- CaFeNb2N4 (space group Cmcm): DFT (r2SCAN) Nb-site Vzz -3.21 ×10²¹ V/m², quadrupole asymmetry parameter for niobium 0.54, magnitude of CQ(Nb) 24.9 MHz, highest ν_NQR(Nb) 4.04 MHz
- PuSe2Cl4 (space group P-1): r2SCAN+rVV10 Se-site Vzz 38.0 ×10²¹ V/m², quadrupole asymmetry parameter for selenium 0.54
- Ca2AuZn3Al4 (space group P-4m2): DFT (r2SCAN) Ca-site Vzz 0.86 ×10²¹ V/m², quadrupole asymmetry parameter for calcium 0.08, magnitude of CQ(Ca) 0.850 MHz, highest ν_NQR(Ca) 0.182 MHz
- SrGdFe4C4 (space group P4/mmm): DFT (r2SCAN) Sr-site Vzz -9.21 ×10²¹ V/m², quadrupole asymmetry parameter for strontium 0.04, magnitude of CQ(Sr) 67.9 MHz, highest ν_NQR(Sr) 11.3 MHz, Gd-site Vzz -15.9 ×10²¹ V/m², quadrupole asymmetry parameter for gadolinium 0.02
- CaYbPBr (space group R3m): r2SCAN+rVV10 Ca-site Vzz 1.49 ×10²¹ V/m², quadrupole asymmetry parameter for calcium 0.00, magnitude of CQ(Ca) 1.47 MHz, highest ν_NQR(Ca) 0.315 MHz, P-site Vzz 1.57 ×10²¹ V/m², quadrupole asymmetry parameter for phosphorus 0.00
- Sr2Ir2In3Sn (space group Cm): DFT (r2SCAN) Sn-site Vzz 14.3 ×10²¹ V/m², quadrupole asymmetry parameter for tin 0.23
- Zn4Se3S (space group R3m): DFT (r2SCAN) S-site Vzz -1.64 ×10²¹ V/m², quadrupole asymmetry parameter for sulfur 0.00, magnitude of CQ(S) 2.75 MHz, highest ν_NQR(S) 1.37 MHz
- Rb2TeS4 (space group C2/m): r2SCAN+rVV10 Rb-site Vzz -2.53 ×10²¹ V/m², quadrupole asymmetry parameter for rubidium 0.32, magnitude of CQ(Rb) 8.18 MHz, highest ν_NQR(Rb) 4.16 MHz, Te-site Vzz -109 ×10²¹ V/m², quadrupole asymmetry parameter for tellurium 0.06